| compound | symmetry | system | functional | result |
|---|---|---|---|---|
| tetragonal WNb<sub>3</sub> intermetallic | #123 | biaxial ε<sub>∥</sub> = -0.8%, (100) plane | r²SCAN | density of states within about 0.2 eV of the Fermi level 1.081 states/eV per atom; energy relative to the unstrained cell 1.173 meV/atom; mean in-plane stress, positive in tension -1.345 GPa |
| tetragonal CsGaRe<sub>2</sub>O<sub>6</sub> (cesium gallium rhenium oxide) | #123 | biaxial ε<sub>∥</sub> = -1%, (001) plane | GGA-PBEsol | density of states within about 0.2 eV of the Fermi level 0.568 states/eV per atom; spin polarisation near the Fermi level -24.69 %; mean in-plane stress, positive in tension -3.981 GPa |
| CsCl-type TiRu | - | under uniaxial strain of +1.2% in the [110] direction | PW91 | density of states within about 0.2 eV of the Fermi level 0.264 states/eV per atom; mean Fermi velocity 6.937 10⁵ m/s; energy relative to the unstrained cell 1.278 meV/atom; uniaxial stress, positive in tension 2.880 GPa |
| trigonal Ti<sub>3</sub>SSe<sub>5</sub> | #156 | - | r2SCAN+rVV10 | density of states within about 0.2 eV of the Fermi level 0.209 states/eV per atom |
| tetragonal CdBe<sub>2</sub>Ge<sub>2</sub> (cadmium beryllium germanide) | #129 | - | PBE+D3 | density of states within about 0.2 eV of the Fermi level 0.189 states/eV per atom |
| orthorhombic ZrTi<sub>2</sub>Si<sub>2</sub>Ge | #65 | at 5 gigapascals | r2SCAN+rVV10 | density of states within about 0.2 eV of the Fermi level 0.483 states/eV per atom |
| orthorhombic W<sub>5</sub>Nb intermetallic | #65 | - | LAK | density of states within about 0.2 eV of the Fermi level 0.377 states/eV per atom |
| FeNiBr4 | C2/m | - | rev-vdW-DF2 | density of states within about 0.2 eV of the Fermi level 0.738 states/eV per atom; spin polarisation near the Fermi level -99.95 %; largest spin moment on one atom 3.489 μB |
| cubic Cr<sub>3</sub>GaO (chromium gallium oxide) | #221 | at 5 gigapascals | vdW-DF-cx | density of states within about 0.2 eV of the Fermi level 0.905 states/eV per atom |
| monoclinic Li<sub>2</sub>Ba<sub>2</sub>Cd<sub>3</sub>Sn<sub>3</sub> intermetallic | #8 | biaxial ε<sub>∥</sub> = -2.25%, (100) plane | GGA-PBE | density of states within about 0.2 eV of the Fermi level 0.489 states/eV per atom |
| orthorhombic Ta<sub>3</sub>WVC<sub>5</sub> (tantalum tungsten vanadium carbide) | #44 | biaxial ε<sub>∥</sub> = +1%, (001) plane | GGA-PBEsol | density of states within about 0.2 eV of the Fermi level 0.459 states/eV per atom; energy relative to the unstrained cell 4.337 meV/atom; mean in-plane stress, positive in tension 6.520 GPa |
| HfSnS2Te2 | - | sheet, -3% uniaxial strain in its plane, at right angles to a shortest lattice vector | GGA-PBE | density of states within about 0.2 eV of the Fermi level 0.265 states/eV per atom |